Simulation summary

r2SCAN+rVV10 on r2SCAN geometries run on Si (space group No. 194), cleavage along the (10-10) plane, lonsdaleite-type (2H) structure, cleaved between planes 2.21 Å apart (remark: not checked against measurements) finished: relaxed work of separation W_sep in the 1×1 surface cell (both surfaces combined) = 2.92 J/m2, ideal work of separation W_sep to create two unrelaxed surfaces = 3.35 J/m2, critical stress σ_c for rigid cleavage, estimated at the r²SCAN peak-stress opening = 24.0 GPa
DFT-HSE06 run on an O vacancy near the interface of GeO2 on Ge(001), 5.1 Å into the amorphous GeO2 from interface 2, total charge 0, reaction: Ge-Ge + a free H atom → Ge• + H-Ge, or a bridge of H (remark: one path at one site in one model; not checked against measurements) finished: activation energy for the reverse reaction, E_a,r = 2.28 eV
DFT-PBEsol run on perovskite phase of AgTaO3, R-3c phase, no external stress, a ≤ b ≤ c in pseudocubic notation (remark: the same calculation in r2SCAN+rVV10 missed its lab check; the soft mode is very sensitive to the pseudopotentials) finished: fractional soft-mode contribution to ε_ion along a = 0.42, ratio of the soft-mode dielectric strength to the ionic permittivity along b = 0.42, relative weight of the soft mode in the phonon part of the permittivity (E ∥ c) = 0.42
HSE06 on r2SCAN geometries run on amorphous In-Zn oxide (In:Zn = 1:2), Zn atom (bonded to 4 O; 3.79 Å from the defect) at interstitial H (charge +1; as a hydroxyl; nearest metals Zn at 2.3 Å, Zn at 2.4 Å, Zn at 2.5 Å, In at 2.6 Å and Zn at 2.7 Å) (remark: such values missed their lab check; a learned potential made the glass; includes a lasting rearrangement of the glass) finished: zinc-67 quadrupolar coupling C_Q = 12.7 MHz
rev-vdW-DF2 run on La2O3(0001) (hexagonal, hydroxylated, 10.0 OH/nm²), band of the bend of OH bonded to Hf and two La (the 3rd highest in wavenumber of 4 such; one mode per cell) at the reacting site before the step O-HfCl3* + H2O → O-HfCl2(OH)* + HCl (earlier: HfCl4 binds at O-H and loses Cl as HCl), cell covering 1.2 square nanometres (remark: not checked against measurements; one of several forms of this termination; less sure, as it couples to atoms that were held) finished: infrared band strength per cell for out-of-plane polarisation = 15 km/mol
DFT-r2SCAN run on W5Si3 (space group No. 140), W5Si3 structure, under uniaxial tensile stress along [110] (remark: not checked against measurements; approximate; only a few wavevectors were tested) finished: true stress at the onset of the first instability (elastic) = 25.8 GPa, engineering strain at which the crystal first becomes unstable in tension = 10.0 %
RPBE on rescaled r2SCAN geometries run on WSi2 (space group No. 139), suspended (110)-oriented film, 1.14 nm in thickness,, thickness: 5 atomic layers, adsorbate: F (ordered, top side only), coverage: 5.6 atoms/nm² (remark: functionals differ widely on its moments) finished: DOS at E_F per conductor atom = 0.639 states/(eV atom)
r2SCAN + Landauer transport run on fcc Cu(111)/Cu(111) interface with 28.6 × 10¹⁴ O atoms/cm² between the two sides, from the lower lead upward, close-packed rows aligned, the leads mutually twinned (remark: this method missed its lab check on sharp joins of pure metals; an idealized interface; a lower structure may exist) finished: Sharvin-corrected specific resistance = 71.8 fΩ m², mean electron reflectance = 98.8 %, G/A (Landauer) = 0.01375 ×10¹⁵ S/m²
r2SCAN+rVV10 run on rearranged form of fluorinated α-Al2O3(1-102), with terminal F and bridging F, after replacing 0.8 O per nm² by 2 F each, simulation cell with a 1.22 nm² cross-section parallel to the surface (remark: a rebuilt layer, which a real surface needn't reach) finished: mean net atomic charge (Bader) before modification, surface Al that gains 1 added F neighbours = 2.60 e, final-state mean Bader charge of surface aluminum bonded to 1 added F = 2.62 e, mean bond length before surface modification of the Al–F and Al–O backbonds that stay unbroken (surface Al that binds 1 of the added F atoms) = 1.877 Å, bond distance averaged over the intact back bonds from surface Al carrying 1 added F to its F and O neighbors, after modification = 1.907 Å
PBEsol ΔSCF on r2SCAN+rVV10 geometries run on bare Ti(0001), C atom (bonded to 6 Ti of the surface) of reacted Mo(CO)6 (split into C4MoO4 (on Ti), C (on Ti), O (on Ti) and CO (on Ti)), coverage 0.84 per nm² (remark: not checked against measurements; other products may be lower) finished: C 1s core-level shift (work function of the adsorbate-free surface added) with respect to C bound to O and Mo in gaseous molybdenum hexacarbonyl = -6.66 eV
DFT-HSE06 run on CH3-containing Si_3≡Si dangling-bond site near the HfO2/Si(001) interface, 0.6 Å deep in Si, interface 1, top HfO2/Si(001) interface (remark: one site in one model; the site was built around H, so may be tight; a lower structure may be missing; its depth differs with its charge; not checked against measurements) finished: E_b (positive if bound) relative to an isolated CH3 radical at fixed charge 0 = 2.04 eV, binding energy (positive if bound) relative to a free CH3 radical, Fermi level at mid-gap of Si = 2.04 eV, binding energy of CH3 relative to the free radical (positive = bound), Fermi energy at the Si conduction band edge = 1.76 eV
r2SCAN on HSE06 geometries run on GaN, lithium–lithium complex (Li_Ga–Li_i), charge +1, spin 1, about Cs symmetry, nucleus: N with 4 Ga at 1.93 to 1.95 Å, 2.98 Å from the atom with the most spin, mean of 2 alike (remark: in a test radical the isotropic part was over 25% off the all-electron value) finished: ¹⁴N isotropic hyperfine coupling constant = 2.34 MHz, axial part b of the ¹⁴N hyperfine interaction (A∥ = a_iso + 2b) = 1.68 MHz
DFT-r2SCAN run on diffusion of the O interstitial or interstitialcy along the Σ17 (410)[001] symmetric tilt grain boundary in rock-salt TiN (remark: not checked against measurements) finished: segregation energy relative to the same defect in bulk TiN (negative = favourable) = -6.03 eV
rev-vdW-DF2 run on rutile SnO2, clean (110) surface, ordered monolayer of the amine C4H11N (R-NH2 → RNH2*, R = butyl) (remark: not checked against measurements; sensitive to the slab's thickness; a small difference, which magnifies errors) finished: ΔE per added molecule (2.33 → 3.11 molecules/nm², ΔE < 0 favorable) = -1.7 eV
B3LYP-D4/C-PCM run on the aqueous cleavage of the Si-F bond of Si(OH)3-F by OH⁻, 6 further explicit waters, etchant at 1 mol/L, associative path (remark: this method missed its lab check) finished: Gibbs free energy increase at 25 °C between the two points that define the ωB97M-V barrier = 67.8 kJ/mol
DD-RSH-CAM run on MgAl2O4 spinel, rhodium-on-magnesium substitution (Rh_Mg) finished: ZPL (e⁻ capture at q = +1) = 6.18 eV, d_FC (electron capture, initial charge state +1) = 1.11 eV, average phonon energy for electron capture in charge state +1 = 95 meV, lower-bound Huang-Rhys factor for capture of an electron by the defect with charge +1 = 11.8, classical barrier height E_b for radiationless electron capture at defect charge +1 = 5.77 eV, emission maximum assuming radiative electron capture by a center of charge +1 = 5.07 eV
dielectric-dependent r2SCAN hybrid on r2SCAN geometries run on SiC (space group F-43m), Nb on Si's site at the C core of the 90° Shockley partial, Burgers vector 1/6⟨112⟩, line along ⟨110⟩, glide plane (111), core structure: glide set, with the double-period reconstruction, one defect per 12.3 Å of line (remark: the same calculation in r2SCAN missed its lab check in Si) finished: dislocation binding energy of the defect with charge +1, positive if attractive = 0.99 eV
LC-ωPBE-D3(BJ)/SMD//B3LYP-D4 run on aqueous cleavage of the Si-O bond of Si-OH at a corner of the cage Si4O6, whose other corners bear H (a cluster model of SiO2) by HF2⁻, microsolvated by 3 extra waters, 1 mol/L etchant, associative route, not the most favorable path found (remark: this method missed its lab check) finished: Gibbs free energy of activation ΔG‡ at 25 °C for the greatest climb from the reactants or any previously reached minimum = 43.0 kJ/mol
DFT-r2SCAN run on amorphous gallium-zinc oxide (1:1 Ga:Zn), O atom (neighbours Zn at 1.88 Å (which has 4 O), Zn at 1.96 Å (4 O), Zn at 1.97 Å (4 O), Zn at 2.04 Å (3 O); 3.03 Å from the defect) at interstitial H (charge -1; as H on metal; nearest metals Zn at 1.6 Å, Ga at 2.1 Å, Ga at 2.4 Å, Zn at 3.0 Å and Zn at 3.1 Å) (remark: not checked against measurements; a learned potential made the glass; usually not the lowest form at this charge; without the cell's charged background, about 0.2 eV higher per unit of positive charge; with the core hole its sign may differ) finished: ΔE_B(O 1s, initial state) with respect to the pristine-film O average = -0.24 eV, change in the atom's initial-state O 1s binding energy on introducing the defect = -0.68 eV
PBEsol ΔSCF on r2SCAN+rVV10 geometries run on bare Si0.5Ge0.5(100), with buckled dimers (p(2×2)), O atom (bonded to H and O) of intact adsorbed H2O2, coverage 0.82 per nm² (remark: not checked against measurements; one random arrangement of the alloy; at best metastable, as a reacted form is lower; less sure, as electrons probably drifted into a level that the hole pulls down) finished: O 1s core-level shift with respect to O bound to H and another O in gaseous H2O2 = -3.93 eV
PBE0-D3(BJ)/SMD//B3LYP-D4 with no outer waters and a literature proton hydration energy run on deprotonation of [Ce(HO2)2(H2O)5]²⁺ in water to give [Ce(HO2)(O2)(H2O)5]⁺ and H⁺, ligand, in any protonation state: peroxide (remark: the same calculation in ωB97M-V/SMD missed its lab check; the method's mean absolute error on like measurements is 4.1 log units) finished: acid ionization constant (pK_a) at 25 °C = -1.0
r2SCAN ΔSCF on r2SCAN+rVV10 geometries run on hydroxylated monoclinic ZrO2(001), with 7.5 bridging OH per nm², N atom (in C7H12HfNO; bonded to 2 C and Hf; accepting an H bond from O) of the adsorbed product of the step O-Hf(C5H5)(NMe2)2* + H2O → O-Hf(C5H5)(NMe2)(OH)* + HNMe2 (earlier: HfCp(NMe2)3 binds at O-H and loses NMe2 as HNMe2), coverage 0.93 per nm² (remark: not checked against measurements; the product may have lower forms) finished: core-level shift of N 1s, referenced to N bonded to 2 C and Hf in isolated HfCp(NMe2)3, mean of 3 such atoms = -0.55 eV, N 1s ΔE_i, initial-state part, relative to N bonded to 2 C and Hf in gaseous HfCp(NMe2)3, averaged over 3 such atoms = 0.37 eV, ΔBE_FS(N 1s) vs. N bonded to 2 C and Hf in gas-phase CpHf(NMe2)3, averaged over 3 such atoms = -0.92 eV
optB88-vdW on rev-vdW-DF2 geometries run on bare Co(0001), ordered monolayer of the sulfonic acid C6H6O3S (R-SO3H → RSO3* + ½ H2, R = phenyl), 4.76 molecules per nm², 2 per cell (remark: not checked against measurements; noisy by about 0.05 eV) finished: bare-substrate work function = 5.23 eV
LAK on r2SCAN geometries run on amorphous In-Ga-Zn oxide (In:Ga:Zn = 1:3:6), Ga atom (bonded to 4 O; 3.56 Å from the defect) at an O vacancy (charge +2; the missing O was bonded to 1 Ga and 3 Zn; nearest metals Ga at 2.0 Å, Zn at 2.1 Å, Zn at 2.7 Å, Zn at 2.8 Å and Ga at 3.4 Å) (remark: such values missed their lab check; a learned potential made the glass) finished: nuclear quadrupole coupling constant C_Q of ⁷¹Ga = 10.7 MHz
rev-vdW-DF2//r2SCAN+rVV10 run on acetylacetone (enol) adsorbed on InP(100)-(2×2), ending in P dimers with one H each, 0.72 intact molecules per nm² (remark: not checked against measurements) finished: adsorbate binding energy E_b (more negative = stronger binding) = -0.74 eV
harmonic transition-state theory on r2SCAN+rVV10//rev-vdW-DF2 run on MoO2Cl2(a) → MoOCl2(a) + O(a) on Si-terminated Mo3Si(110) predosed to a coverage of 17.7 Mo atoms/nm², 1.35 nm² of surface per periodic cell (remark: the same calculation in rev-vdW-DF2 missed its lab check on clean surfaces' barriers; an adsorbed state may be short-lived; it may split as it lands; the barrier may be far too high, as the path may not begin at the reactant's lowest pose; may be too fast, as any rise to the separated fragments isn't counted) finished: 200 °C forward rate constant, log10(k/s⁻¹) = 7.0, 300 °C forward rate constant, log10(k/s⁻¹) = 8.0, 400 °C forward rate constant, log10(k/s⁻¹) = 8.6
DFT-r2SCAN run on an O vacancy in amorphous In-Sn oxide (In:Sn = 9:1), mean over sites (remark: a learned potential made the glass; not checked against measurements) finished: lowest single-hop vacancy migration barrier, charge +2 = 0.59 eV
a mean-field microkinetic model on r2SCAN+rVV10//rev-vdW-DF2 (worse than guessing on published processes) run on thermal ALD of W on W(110) from W(CH3)6, then N2H4, doses: 10 Pa for 2 s then 100 Pa for 10 s, with 5 s purges (remark: this model missed its lab check; the model has no sink for the precursor's carbon, so any that stays limits growth; saturation is unsure, as dense layers rebuild the surface; no growth of W, with solid WC favoured; that may be false, as this functional puts deposition too far uphill) finished: net W growth per cycle at 400 °C = 0.033 atoms/nm²
LAK with a full core hole on r2SCAN geometries run on low-density a-InGaZnO4 (ρ = 5.24 g/cm³), O atom (neighbours Ga at 1.95 Å (which has 5 O), In at 2.07 Å (5 O), In at 2.07 Å (6 O)), defect-free quenched configuration #6, spectral broadening 1 eV, measured ZnO peak used as the energy calibration standard (remark: such values missed their lab check; a learned potential made the glass) finished: O K-edge onset energy (σ = 0.25 Mb) = 531.37 eV, E_centroid (O K-edge XAS, 528–548 eV) = 538.41 eV, O K-edge XANES peak energy (peak 1 of 2) = 533.3 eV, absorption peak position E_peak at the O K edge (peak 2 of 2) = 540.2 eV
LAK on r2SCAN geometries run on amorphous indium-gallium oxide (2:1 In:Ga), H atom (neighbours Ga at 1.65 Å (which has 4 O), In at 2.18 Å (5 O); nearest O at 2.38 and 2.54 Å) at an O vacancy holding one H (charge +1; as H on metal; the missing O was bonded to 1 In and 2 Ga; nearest metals In at 1.6 Å, Ga at 1.9 Å, Ga at 3.2 Å, In at 3.2 Å and Ga at 3.3 Å) (remark: such values missed their lab check, which had only other elements; a learned potential made the glass; includes a lasting rearrangement of the glass) finished: ²H quadrupole coupling C_Q (eQV_zz/h) = 0.055 MHz, quadrupole asymmetry parameter η = 0.41
DFT-HSE06 run on ZnO, indium–nitrogen complex (In_Zn–N_O), charge +1, spin 1/2, about C1 symmetry, nucleus: O with 4 Zn at 1.97 to 1.99 Å, 3.14 Å from the atom with the most spin finished: ¹⁷O A-tensor eigenvalue of smallest magnitude = -2.24 MHz, intermediate-magnitude principal value of the ¹⁷O hyperfine tensor = -2.29 MHz, oxygen-17 hyperfine interaction tensor eigenvalue farthest from zero = -20.1 MHz, core contribution to the ¹⁷O Fermi contact term = 4.95 MHz
RPBE//r2SCAN+rVV10 run on (110)-oriented CuCl surface, ligand transfer Cl* + Htfac → tfac* + HCl (tfac = trifluoroacetylacetonate), which hands tfac to a top Cu atom (originally bonded to 3 Cl), simulation cell with a 1.60 nm² cross-section parallel to the surface (remark: not checked against measurements; the whole slab distorted, so it may not be the real surface) finished: reactant adsorption energy before reaction (negative means binding) = 0.54 eV, net reaction energy including product desorption, relative to the separated reactants = 1.60 eV, energy of the adsorbed products relative to the separated reactants, before desorption = 1.97 eV, energy of the separated products relative to the separated reactants, in the most stable surface configuration found = 1.58 eV